Calculated properties

1. amorphous Ga-Zn oxide (Ga:Zn = 2:1), Ga atom (bonded to 4 O; 2.85 Å from the defect) at interstitial H (charge -1; as a hydroxyl; nearest metals Ga at 2.4 Å, Ga at 2.4 Å, Ga at 2.6 Å, Ga at 2.9 Å and Ga at 3.0 Å): LAK on r²SCAN geometries (remark: such values missed their lab check; a learned potential made the glass; metals trap two of the electrons; includes a lasting rearrangement of the glass) C_Q(⁷¹Ga) 18.0 MHz